{"compound": "La2PbTiO6", "space_group": "No. 148", "method": "DFT-PBE", "formation energy [eV per atom]": -2.76}
{"compound": "In6AsSb5", "space_group": "No. 8", "method": "DFT-r2SCAN", "formation energy [eV per atom]": -0.26}